Computed values

wurtzite AlN alloyed with Lu at 16.7% of the cation sites, (0001) film at -1% biaxial strain, one quasi-random Al40Lu8N48 cell, uniform polarization reversal through the layered hexagonal structure by HSE06 on r²SCAN+rVV10 geometries → calculated band gap (at the transition state) 3.4 eV
SiCl2OC(CH3)(CHC(CH3)(O))* → acac* + SiCl2* on Co/Si-terminated CoSi(100), acac: acetylacetonate by rev-vdW-DF2 (remark: this method missed its lab check) → activation barrier from the adsorbed reactant 0.65 eV
amorphous In-Ga-Zn oxide (In:Ga:Zn = 3:1:2), Zn atom (neighbours O at 1.89, 1.99 and 2.06 Å; nearest metal Zn at 2.82 Å; 2.08 Å from the defect) with the most spin in its sphere at an O vacancy (charge +1; the missing O was bonded to 1 In, 1 Ga and 2 Zn; nearest metals Zn at 2.1 Å, Zn at 2.1 Å, In at 2.5 Å, Ga at 2.9 Å and Ga at 3.2 Å) by HSE06 on r²SCAN geometries (remark: not checked against measurements; a learned potential made the glass; it may ionize in a larger cell; the isotropic part lacks core polarization; this form is never the stable one in HSE06) → isotropic ⁶⁷Zn hyperfine coupling 307 MHz, principal ⁶⁷Zn hyperfine value (smallest in size) 297 MHz, principal ⁶⁷Zn hyperfine value (middle in size) 299 MHz, principal ⁶⁷Zn hyperfine value (largest in size) 323 MHz
isolated system of one neutral calcium atom and one neutral cobalt atom, lowest electronic state found, classical scattering by the repulsive part of the potential, by centre-of-mass energy by scalar-relativistic LDA (remark: not checked against measurements) → momentum-transfer cross section (at 100 eV) 2.88 Å², momentum-transfer cross section (at 300 eV) 1.79 Å², momentum-transfer cross section (at 1000 eV) 0.982 Å², momentum-transfer cross section (at 3000 eV) 0.482 Å²
Chevrel-phase AgMo6S8, r2SCAN structure by DFT (PBEsol) → product ρλ of resistivity and mean free path (constant mean free path, along a) 38.0 ×10⁻¹⁶ Ω m², product ρλ of resistivity and mean free path (constant mean free path, along c) 28.2 ×10⁻¹⁶ Ω m², product ρλ of resistivity and mean free path (constant mean free path, from the conductivity's mean over directions) 34.0 ×10⁻¹⁶ Ω m²
amorphous InGaZnO4 generated with a cooling rate of 3 K/ps, O atom (bonded to 2 Ga and 1 Zn; 3.41 Å from the defect) at an O vacancy holding one H (charge +1; as H on metal; the missing O was bonded to 2 In, 1 Ga and 1 Zn; nearest metals In at 2.1 Å, Zn at 2.2 Å, Ga at 2.2 Å, In at 2.8 Å and Ga at 3.3 Å) by LAK on r²SCAN geometries (remark: such values missed their lab check; a learned potential made the glass; includes a lasting rearrangement of the glass) → quadrupole coupling C_Q of ¹⁷O -4.84 MHz
α-aluminum oxide, O self-interstitial next to an O self-interstitial (O_{i}–O_{i}), charge -1, spin 1/2, about C1 symmetry, nucleus: Al with 7 O at 1.89 to 2.17 Å, 1.91 Å from the atom with the most spin by PBEsol on HSE06 geometries (remark: this charge is never the stable one; the isotropic part lacks core polarization) → isotropic ²⁷Al hyperfine coupling a -26.6 MHz, axial ²⁷Al hyperfine coupling b (A∥ = a + 2b) 0.75 MHz
alpha-quartz silica, Os dopant on a Si site (Os_{Si}), net spin 3 μB at charge -1 and 2 μB at charge -2, in a metastable form at charge -2 by DD-r²SCAN + one-dimensional multiphonon theory with HSE06 coupling (remark: the repulsion is overstated; depends on where the coupling is taken; such values missed their lab check badly, and real capture can be far faster) → direct multiphonon capture cross-section at 300 K (electron capture at charge -1) 1.8e-20 cm²